DFT results

RPBE ΔSCF on r2SCAN+rVV10 geometries run on bare (010) surface of NiSi (space group Pnma, b < a and b < c), surface Ni atom (bonded to 4 Si, and to Cl of the adsorbate; 0.1 Å above the adsorbate-free surface's top heavy atom; one of 2 alike) beside intact adsorbed SiHCl3, adsorbed at a surface density of 0.89 × 10¹⁴ per cm² (remark: its lab check passed, but had no case like this; the thin slab distorts; the surface is metastable, as it has a lower form; its calibration, in a metal, may not carry over; at best metastable, as a reacted form is lower) finished: binding energy Eb of the nickel 2p3/2 level with respect to the Fermi energy after calibration to one experimental line = 852.84 eV
PBEsol ΔSCF on r2SCAN+rVV10 geometries run on bare NiAl(110), surface Ni atom (bonded to 6 Al and 4 Ni, and to Al of the adsorbate; 0.2 Å below the adsorbate-free surface's top heavy atom) beside intact adsorbed AlMeCl2, coverage 1.08 per nm² (remark: its lab check passed, but had no case like this) finished: binding energy Eb of the nickel 2p3/2 level with respect to the Fermi energy after calibration to one experimental line = 853.12 eV, nickel 2p3/2 core-electron binding energy shift (ΔCEBE) from the same level in the substrate = 0.25 eV
PBEsol ΔSCF on r2SCAN+rVV10 geometries run on adsorbate-free Ni(111), surface Ni atom (bonded to 12 Ni; 2.0 Å below the surface's top heavy atom; one of 16 alike) (remark: its calibration, in a metal, may not carry over; about the mean of a spin-split line) finished: binding energy Eb of the nickel 2p3/2 level with respect to the Fermi energy after calibration to one experimental line = 852.06 eV